Computed values

1. BaAg2BiAs [P4/nmm]: HSE06 hybrid DFT (remark: doubtful: it includes the strain energy of another functional's geometry) formation energy -0.5 eV/atom
2. Co3Zn intermetallic [P-6m2, hexagonal], Ni_Co center (next to 12 Co), 16.7% Ni doping: DFT-LDA density of states within about 0.4 eV of the Fermi level 1.106 states/eV per atom, spin polarisation near the Fermi level -33.11 %, net spin moment of the cell 6.984 μB, largest spin moment on one atom 1.383 μB
3. La2AlSi (lanthanum aluminum silicide) [P2_1/m, monoclinic]: PET-MAD-S 1.6 (machine-learned potential) bulk modulus 50 GPa
4. SrCuNiF6 (strontium copper nickel fluoride) [C2, monoclinic]: GGA-PBEsol (remark: without LO-TO splitting) highest zone-center phonon 458 cm-1
5. Co3IrAl4 intermetallic [Pmmm, orthorhombic]: GGA-PBEsol volume 12 Å³/atom
6. BaPtNiAl5 intermetallic [Imm2, orthorhombic], (100) surface plane, t_film = 6.2 Å: mBEEF density of states within about 0.2 eV of the Fermi level 0.579 states/eV per atom
7. Cd3Zn4Se7 [R3], neutral Zn vacancy (site 2 of 2), 42-atom cell: DFT-LDA calculated widest gap near the Fermi level 0.736 eV, calculated gap between filled and empty levels 0.000 eV
8. AlGa5P3As3 [P3m1, trigonal], neutral Va_As center (site 2 of 3), 36-atom supercell, referenced to the pure elements: MACE-MPA-0 (machine-learned potential) formation energy 2.5 eV
9. In2SiS [P-4m2, tetragonal]: PBE0+SOC volume 27 Å³/atom
10. CoAg2Ni6Cu6 intermetallic [Fmm2, orthorhombic]: GGA-PBEsol magnetic moment 0.3 μB/atom
11. Pb8S3Se3Te2 [Pm, monoclinic], Sn_Pb center (site 1 of 8), site fraction 1/16: GGA-PBEsol substitution energy 0.2 eV
12. Fr2MgH4 (francium magnesium hydride) [I4/mmm, tetragonal], neutral Va_Mg center, supercell of 63 atoms: HSE06 hybrid DFT (remark: doubtful: the cell's symmetry or starting geometry may have kept it from a lower structure) calculated widest gap near the Fermi level 3.277 eV, net spin moment of the cell 2 μB, largest spin moment on one atom 0.511 μB
13. Ta2Nb2Ru intermetallic [I4/mmm, tetragonal], (001) surface plane, t_film = 16.3 Å: r2SCAN meta-GGA mean distance to the nearest neighbour 2.785 Å, distance between the film's outermost nuclei 14.64 Å, shortest distance between two atoms 2.773 Å
14. Co5Ni4 intermetallic [I4/mmm, tetragonal], neutral Va_Co center (next to 8 Co and 4 Ni), supercell of 27 atoms: GGA-PBEsol density of states within about 0.4 eV of the Fermi level 1.132 states/eV per atom, spin polarisation near the Fermi level -59.95 %, net spin moment of the cell 30.38 μB, largest spin moment on one atom 1.737 μB
15. Y2ScAg intermetallic [P4/mmm, tetragonal], (110) surface plane, t_film = 9.9 Å: GGA-PBEsol calculated band gap 0.0 eV
16. Ti6GaSn2 [P31m], neutral Sn vacancy, 27-atom cell, from the pure elements: MACE-MPA-0 (machine-learned potential) formation energy 3.2 eV
17. TiV2C2 [R-3m], (11-20) surface, 8.8 Å film: r2SCAN meta-GGA work function 3.5 eV
18. Ti8Al7Ge (titanium aluminum germanide) [Fmmm, orthorhombic], middle pair: GGA-PBEsol density of states within about 0.4 eV of the Fermi level 0.828 states/eV per atom, interaction energy of the pair (negative for attraction) 0.047 eV
19. Al2GaPSb2 (010) surface [Cm, monoclinic], t_film = 6.3 Å: HSEsol electron affinity 4.8 eV
20. Sr2Au2Ge3 (strontium gold germanide) [P2_1/m, monoclinic], Si_Ge center (9-fold site), site fraction 1/12: GGA-PBEsol density of states within about 0.4 eV of the Fermi level 0.340 states/eV per atom
21. Ag8SbP2 [C2/m, monoclinic]: HSE06 hybrid DFT (remark: doubtful: it includes the strain energy of another functional's geometry) formation energy 0.1 eV/atom
22. Y2NiSi2 (yttrium nickel silicide), thin (001)-oriented layer, film thickness ~9 Å, plane indexed on the ordered lattice: GGA-PBEsol work function 3.1 eV
23. TaNi4Ga intermetallic [C2/m, monoclinic], (100) surface plane, t_film = 6.4 Å: HISS calculated band gap 0.0 eV
24. α-AgGaO2 [R-3m], Hf substituting for Ga, 1 in 7: GGA-PBEsol substitution energy -3.0 eV